DFT results

Task: estimate the rev-vdW-DF2 result for Hf4S3Se3Te2 [No. 1].
Answer: density of states within about 0.4 eV of the Fermi level 0.171 states/eV per atom

Task: estimate the r²SCAN+rVV10 result for Rh on the Ir site (Rh_Ir) in ZnIr3Y2 [No. 166] (1 in every 12 substituted).
Answer: density of states within about 0.4 eV of the Fermi level 0.652 states/eV per atom

Task: estimate the r²SCAN-L result for Pt5Sc2Ge [No. 55].
Answer: density of states within about 0.4 eV of the Fermi level 0.578 states/eV per atom

Task: estimate the HISS result for ReMo3S4Se4 [No. 25].
Answer: density of states within about 0.4 eV of the Fermi level 0.169 states/eV per atom

Task: estimate the r²SCAN+rVV10+SOC result for Al6Cu6Ti [No. 12].
Answer: density of states within about 0.4 eV of the Fermi level 0.308 states/eV per atom

Q: What does optB88-vdW give for C substituting for O in RuO2 [P42/mnm] (1 in 16)?
A: The density of states within about 0.4 eV of the Fermi level is 0.693 states/eV per atom.

Q: What does r²SCAN+rVV10 give for a neutral S monovacancy (V_S) (site 5 of 5) in Pt4S5Te3 [No. 6] (24-atom supercell)?
A: The density of states within about 0.4 eV of the Fermi level is 0.289 states/eV per atom.

Q: What does MS-PBEl give for RuMn15N16 [No. 229] (remark: not the ground state)?
A: The density of states within about 0.4 eV of the Fermi level is 0.456 states/eV per atom, the spin polarisation near the Fermi level is 31.03 % and the largest spin moment on one atom is 3.528 μB.

Task: estimate the rVV10 result for ZrTiSe3Te [Pm].
Answer: density of states within about 0.4 eV of the Fermi level 0.384 states/eV per atom

Q: What does DFT-PBEsol give for Sn2GaIn [No. 123] (remark: doubtful: the k-mesh, or the interpolation on it, may be too coarse)?
A: The density of states within about 0.4 eV of the Fermi level is 0.402 states/eV per atom.

Task: estimate the DFT-PBEsol result for a neutral Ir-on-vanadium antisite (Ir_V) in CoIr2V [No. 123] (32-atom supercell).
Answer: density of states within about 0.4 eV of the Fermi level 0.835 states/eV per atom

Task: estimate the DFT (r2SCAN) result for a neutral Te-on-Zr antisite in HfZr2NbTe8 [P-1] (24-atom cell).
Answer: density of states within about 0.4 eV of the Fermi level 0.377 states/eV per atom